First-principles data

formula, system, functional, remark, thermochemical threshold at 0 K [eV]
gas-phase dissociative ionization e⁻ + SiMe3F → SiMe2F⁺ + CH3 + 2 e⁻, -, ωB97M-V//ωB97X-D3(BJ), not checked against measurements, 10.72
electron-impact cracking of MoF4Cl gas to MoF4⁺ + Cl + 2e⁻, -, ωB97M-V//ωB97X-D3(BJ), not checked against measurements, 12.12
the gas-phase dissociative ionization e⁻ + AlH(NEtMe2) → AlH + NEtMe2⁺ + 2 e⁻, -, CCSD(T)//ωB97X-D3(BJ), not checked against measurements, 8.45
dissociative attachment process e + IrO2Br2 → Br⁻ + IrO2Br in the gas phase, -, r²SCAN-D4//ωB97X-D3(BJ), not checked against measurements, -2.04
gas-phase ion-pair formation e⁻ + NiCp(allyl) → Ni(allyl)⁺ + Cp⁻ + e⁻, -, B2GP-PLYP-D3(BJ)//ωB97X-D3(BJ), not checked against measurements, 8.78
the gas-phase dissociative electron attachment e⁻ + TaF4(NH2) → TaF3(NH2)⁻ + F, -, ωB97M-V//ωB97X-D3(BJ), not checked against measurements, 4.75
gas-phase ion-pair formation e⁻ + MeNO2 → CH2NO2⁺ (rearranged) + H⁻ + e⁻, parent molecule: nitromethane, B2GP-PLYP-D3(BJ)//ωB97X-D3(BJ), not checked against measurements, 13.00
the gas-phase dissociative electron attachment e⁻ + SbBr2(NH2) → SbBr(NH2) + Br⁻, -, ωB97M-V//ωB97X-D3(BJ), not checked against measurements, -0.44
gas-phase electron-impact dissociative ionization AgCl(C2H4) + e⁻ → Cl⁺ + Ag(C2H4) + 2e⁻, -, r²SCAN-D4//ωB97X-D3(BJ), not checked against measurements, 17.37
gas-phase dissociative ionization e⁻ + Hf(OMe)4(AsH3) → Hf(OMe)3(AsH3) + OCH3⁺ (rearranged) + 2 e⁻, -, B2GP-PLYP-D3(BJ)//ωB97X-D3(BJ), not checked against measurements, 12.31
gas-phase electron-impact dissociative ionization AsO2(OH) + e⁻ → O⁺ + AsO(OH) + 2e⁻, -, CCSD(T)//ωB97X-D3(BJ), not checked against measurements, 16.46
gas-phase dissociative ionization e⁻ + SnF4(NMe3) → SnF4 + NMe3⁺ + 2 e⁻, -, ωB97M-V//ωB97X-D3(BJ), not checked against measurements, 9.21
dissociative electron capture by gaseous SiCl2(CO) to form the SiCl2⁻ anion and neutral CO, -, ωB97M-V//ωB97X-D3(BJ), not checked against measurements, -1.02
gas-phase ion-pair formation e⁻ + GaMe2(PH3) → GaMe2⁻ + PH3⁺ + e⁻, -, PBE0-D3(BJ)//ωB97X-D3(BJ), not checked against measurements, 9.20
the gas-phase dissociative electron attachment e⁻ + Si(CF3)F2 → Si(CF3)F + F⁻, -, B2GP-PLYP-D3(BJ)//ωB97X-D3(BJ), not checked against measurements, 1.67
gas-phase dissociative ionization e⁻ + SeH(SiMe3) → SeH⁺ + SiMe3 + 2 e⁻, -, r²SCAN-D4//ωB97X-D3(BJ), not checked against measurements, 13.23